We ran HSE06 at r²SCAN's lattice on a beryllium dopant on a gallium site paired with a gallium vacancy in zinc-blende GaAs (charge -1, Cs symmetry, local vibrational mode: the 2nd highest of 3) (remark: the ground state's spin is unsure) and found that its harmonic wavenumber for a supercell of 64 lattice sites with single-k-point sampling is 489 1/cm.